DFT results

crystal & case & theory & result \\
\hline
gaseous CoCl2(SMe2) & - & ωB97M-V//PBE0-D3(BJ) & ground-state spin multiplicity 4 \\
gaseous SiMe(NH2)3 & name: triamino(methyl)silane & ωB97X-D3(BJ) & Si-C distance 1.868 Å; Si-N distance (center to ligand) 1.725 Å; smallest C-Si-N angle 105 degrees; largest C-Si-N angle 119 degrees; smallest N-Si-N angle 103 degrees; largest N-Si-N angle 121 degrees \\